First-principles data

## zirconium(III) nitride [Fm-3m], vacancy-mediated Mo diffusion on the Zr sublattice, rock-salt
r²SCAN results
remark: The lowest form has the vacancy as far from the guest as the definition allows, so they may repel, and be kept together only by the definition
three-dimensional migration energy: 3.93 eV
peak energy of the highest guest-atom jump: 3.93 eV